DFT results

Crystal; Space group; System; Method; Remark; Surface energy [J/m²]
FeSn4 intermetallic; P4/mcc; (101) surface, 8.5 Å film; DFT (r2SCAN); doubtful: it includes the strain energy of another functional's geometry; 0.41
niobium tungsten ruthenium oxide (Nb2WRuO8); Cmmm; (010) surface, 6.9 Å film; vdW-DF3-opt2; doubtful: it includes the strain energy of another functional's geometry; 1.28